1. Rh (Fm-3m), cleavage through a sheet of Fe on Rh sites in the (111) plane, 4.0 Fe per nm² or 1 per 4 primitive cells of the plane, neutral cell, cut between atomic planes 2.19 Å apart: PBEsol on rescaled r²SCAN geometries (remark: the same calculation in r2SCAN missed its lab check) change in relaxed ideal work of fracture per Fe atom (energy at the new surface minus that in the bulk, negative if embrittling) 0.00 eV, relative change in relaxed cleavage energy compared with the pristine crystal 0.0 %